DFT results

revPBE run on Pb4Sn2S4TeSe (C2) (remark: doubtful: it includes the strain energy of another functional's geometry) finished: alloy formation enthalpy from the Imm2 parent compounds Pb₂SnS₂Se and Pb₂SnS₂Te = 1.228 meV/atom